Calculated properties

crystal	system	theory	remark	net Bader charge of the hafnium atom in the ground state [e]	Bader charge of Hf with the core hole (hole charge included) [e]
hydroxylated (-111) face of monoclinic-phase HfO$_{2}$ bearing 2.3 terminal and 2.3 bridging OH groups per square nanometer	surface Hf atom (bonded to 7 O; 1.6 Å below the adsorbate-free surface's top heavy atom) beside intact adsorbed acetone, surface concentration Γ = 0.76 nm⁻²	r²SCAN on r²SCAN+rVV10 geometries	a bond of the surface opens	2.68	2.83